Computed values

[r2SCAN meta-GGA] niobium dioxide (NbO2) in I4_1/a, tetragonal: ΔE_f = -2.79 eV atom⁻¹ [experiment: NbO2 (α, I41/a): formation enthalpy -796.22 kJ/mol (298 K)]
[r2SCAN meta-GGA] ilmenite-type magnesium metastannate in R-3, rhombohedral: ΔE_f = -2.31 eV atom⁻¹
[r2SCAN meta-GGA] Mg5SiSb2 in I-4m2, tetragonal: ΔE_f = -0.38 eV atom⁻¹
[r2SCAN meta-GGA] CrMn2Pd in P4/mmm, tetragonal: ΔE_f = -0.27 eV atom⁻¹
[r2SCAN+rVV10] BiPtO4 in C2/c, monoclinic: ΔE_f = -0.91 eV atom⁻¹
[vdW-DF3-opt2] GeSbTe in P-3m1, trigonal: ΔE_f = -0.03 eV atom⁻¹
[r2SCAN meta-GGA] Co3Ga in Fm-3m, cubic: ΔE_f = -0.08 eV atom⁻¹
[r2SCAN+U] MnInMoO4 in Imma: ΔE_f = -1.96 eV atom⁻¹